First-principles data

r2SCAN+rVV10 gives Ta2 cluster adsorbed on monolayer MoSe2 (minimum-energy piled-up or vertical arrangement) (remark: the program warned about an electronic state) a shortest intracluster Ta–Ta distance of 2.34 angstrom, a shortest distance to a surface Se atom of 2.46 angstrom, a cluster net charge from Bader analysis of 0.90 e, a net Hirshfeld spin moment of the cluster of 1.3 μ_B and a cluster/support interaction energy with the isolated cluster kept at its adsorbed geometry (positive for attraction) of 1.93 eV.